{"compound": "an O dangling bond (backed by one Si) with added CH3 near the interface of SiO2 on the polar faces of 4H-SiC", "system": "3.3 Å into the amorphous SiO2 from interface 1, the Si face, (0001), of 4H-SiC against SiO2", "method": "TASK", "remark": "one site in one model; shallow levels aren't counted; a lower structure may be missing", "stable charge with the Fermi level at the VBM of 4H-SiC [e]": 2, "stable charge with the Fermi level at the CBM of 4H-SiC [e]": 0.00}